Calculated properties

compound; space group; observed; functional; result
trigonal Al₃CoNi; P3m1; -; PBEsol; "average DOS within approximately ±0.2 eV of the Fermi level 0.559 states/eV per atom; G_H 88.12 GPa; Young's modulus (Voigt–Reuss–Hill average) 220.2 GPa; elastic constant C11 255.2 GPa; elastic constant C12 97.82 GPa; elastic constant C13 76.85 GPa"
InN; P42/mnm; "InN (P63mc): Vickers hardness 11.2 GPa; InN (wurtzite, P63mc): Debye temperature 660 K (calorimetric, calorimetry)"; GFN1-xTB (tight binding); "elastic constant C44 21.86 GPa; VRH Poisson's ratio 0.342; theoretical Vickers hardness (H_v, empirical model) 3.562 GPa; speed of sound (longitudinal, polycrystalline) 4.109 km s⁻¹; isotropic aggregate V_S 2.013 km s⁻¹; Debye temperature (elastic) 255.1 K"